Calculated properties

formula & space group & case & theory & result \\
\hline
hexagonal YCuIn & P63/mmc, #194 & - & DFT-PBEsol & resistivity times mean free path, ρλ (in the basal plane) 16.40 10⁻¹⁶ Ω m²; resistivity times mean free path, ρλ (along c) 7.231 10⁻¹⁶ Ω m²; Poisson's ratio (Hill average) 0.269; longitudinal speed of sound in a polycrystal 4.393 km/s; transverse speed of sound in a polycrystal 2.469 km/s; elastic Debye temperature 297.4 K \\
wurtzite AlP & P63mc, #186 & (0001) plane strained biaxially by -1.6% & PET-OMat-S (machine-learned potential) & energy relative to the unstrained cell 6.552 meV/atom; mean in-plane stress, positive in tension -3.183 GPa \\